DFT results

Compound  Space group  Method  Mean atomic volume [Å3/atom]
ZnCd3Te4  P-43m  MACE-MPA-0 (machine-learned potential)  34.9